Calculations on a neutral V_Fe center in Al8Fe4La in I4/mmm, No. 139 (26 atoms/cell) with PBEsol+DMFT yield a largest lasting moment of a d shell in the paramagnet of 1.364 μB and a largest instantaneous moment of a d shell of 2.078 μB.
With MACE-MPA-0 (machine-learned potential), we obtain for a neutral Se vacancy in Cu3FeSe4 in P-43m (32-atom cell, from the pure elements) a formation energy of 1.6 eV.
Calculations on a (010)-oriented Mg2Pd3Pt surface in Cmmm, No. 65 (6.1 Å slab) with GGA-PBEsol yield a work function of 4.5 eV.
Calculations on Cd3PbSnTe5 in Cm, No. 8 with PET-OMat-S (machine-learned potential) yield a volume of 31 Å³/atom.
Calculations on a (110)-oriented CuGa5Ti4 surface in P4/m, No. 83 (13.1 Å slab) with HSE yield a work function of 3.5 eV.
With r²SCAN, we obtain for Al2As6BGa2In in Cm, No. 8 a volume of 22 Å³/atom.
Calculations on ordered Ba0.5Ca0.5Te2 in P4/nbm, No. 125 with MS0 yield a formation energy of -1.2 eV/atom.
With GGA-PBEsol, we obtain for Li substituting for Cu (site 2 of 2) in Cu3V2O8 in P21/c (1 in 6) (remark: not the ground state) a density of states within about 0.4 eV of the Fermi level of 0.270 states/eV per atom, a spin polarisation near the Fermi level of 6.53 %, a net spin moment of the cell of 3.964 μB and a largest spin moment on one atom of 0.538 μB.
Calculations on a Ni_Ge center in α-cristobalite GeO2 in P4_12_12, No. 92 (1 in every 8 substituted) with PBEsol+U yield a net spin moment of the cell of 4 μB and a largest spin moment on one atom of 2.111 μB.
Calculations on a neutral V_N center in AgBa2IrN in P4/mmm, No. 123 (30 atoms/cell) with HSE03 yield a density of states within about 0.4 eV of the Fermi level of 0.407 states/eV per atom.
Calculations on a Pb_Al center (site 1 of 2) in Al3Pt12W in P4/mmm, No. 123 (1 in every 6 substituted) with SevenNet-0 (machine-learned potential) yield a substitution energy of 2.6 eV.
Calculations on a (11-20)-oriented ordered Rb0.5K2.5As surface in P3m1, No. 156 (8.7 Å slab) with DFT-LDA (remark: doubtful) yield a work function of 2.4 eV.
With GGA-PBEsol, we obtain for a (100)-oriented O4TaW surface in Pmn2_1, No. 31 (8.3 Å slab) (remark: doubtful: this method may have relaxed the cell to another structure than the given one) a density of states within about 0.2 eV of the Fermi level of 0.423 states/eV per atom.
Calculations on Rh3Ru4Ti in Pmm2 with r²SCAN yield a density of states within about 0.4 eV of the Fermi level of 0.873 states/eV per atom.
With BLYP, we obtain for a (11-20)-oriented C2InNb4Ni surface in P-6m2, No. 187 (7.8 Å slab) a density of states within about 0.2 eV of the Fermi level of 0.579 states/eV per atom.
With HSE, we obtain for a (110)-oriented Mo4Nb surface in I4/m, No. 87 (15.0 Å slab) a work function of 3.8 eV.
With r²SCAN, we obtain for a neutral Zn vacancy in Li2MgZnN2 in R3m (24-atom cell, from the pure elements) a formation energy of 3.0 eV.
With HSE, we obtain for FeNi2Pd8 in C2/m, No. 12 (remark: doubtful: it includes the strain energy of another functional's geometry) a formation energy of -0.3 eV/atom.
Calculations on La substituting for Sc in Sc2AsS in R-3m (1 in 14) with r2SCAN+SOC yield a density of states within about 0.4 eV of the Fermi level of 0.393 states/eV per atom.
With GGA-PBEsol, we obtain for a (100)-oriented AuInSr surface in Pnma, No. 62 (15.3 Å slab) a density of states within about 0.2 eV of the Fermi level of 0.566 states/eV per atom.
With r²SCAN, we obtain for a Ga_Mo center (site 2 of 2) in Mo3Se8V in P-6m2, No. 187 (1 in every 9 substituted) a density of states within about 0.4 eV of the Fermi level of 0.213 states/eV per atom, a spin polarisation near the Fermi level of -14.59 %, a net spin moment of the cell of 5.467 μB and a largest spin moment on one atom of 1.130 μB.
With HSE, we obtain for C3LuNY7 in R3m, No. 160 a volume of 22 Å³/atom.
Calculations on a neutral Ir_Ta center (next to 10 Ir and 2 Ta) in Ir5Ta3 in Cmmm, No. 65 (32-site supercell, μ_Ir at the Ir-rich limit) with GGA-PBEsol yield a formation energy of -0.6 eV.
Calculations on a (100)-oriented ordered Cd0.6Hg0.4Te surface in Imm2, No. 44 (6.9 Å slab) with HSE yield a calculated band gap of 1.9 eV.
Calculations on In2Lu2OSc2 in Fmmm, No. 69 with vdW-DF-C09 yield a density of states within about 0.4 eV of the Fermi level of 0.514 states/eV per atom.
With WC, we obtain for an ultrathin sheet of Bi2CaS4 a calculated widest gap near the Fermi level of 1.491 eV and a calculated gap between filled and empty levels of 1.491 eV.
With r2SCAN+SOC, we obtain for a (11-20)-oriented La2Sc3 surface in R-3m, No. 166 (3.4 Å slab) a calculated band gap of 0.0 eV.
Calculations on the (10-10) surface of CaMgIn in P-62m (20.7 Å film) with vdW-DF2 yield a work function of 2.6 eV.
With GGA-PBEsol, we obtain for FeGeScSiZr in Cm, No. 8 a density of states within about 0.4 eV of the Fermi level of 0.703 states/eV per atom and an energy of mixing from ScZrFeGe2 and ScZrFeSi2 in the C2/m structure of 0.279 meV/atom.
With HSE, we obtain for Ba2Bi2Cd in Cmc2_1, No. 36 a lattice constant a of 5.019 Å, a lattice constant b of 18.70 Å, a lattice constant c of 8.572 Å, a density of 6.646 g/cm³, a mean distance to the nearest neighbour of 3.218 Å and a shortest distance between two atoms of 2.996 Å.
Calculations on a (001)-oriented B3NTi3 surface in Cmcm, No. 63 (6.0 Å slab) with r2SCAN+D3(BJ)-ATM yield a calculated band gap of 0.0 eV.
With GGA-PBEsol, we obtain for the (11-20) surface of SrCoSeO6 in P312 (7.3 Å film) a largest spin moment on one atom of 1.685 μB.